First-principles data

Compound  Symmetry  Case  Theory  Median MFP of heat-carrying phonons [nm]  Median vg (heat carriers) [km/s]  Median relaxation time of heat-carrying phonons [ps]
CaCrTi(PO₄)₃  R3c  at 300 K  r²SCAN+U  2.8  2.5  1.3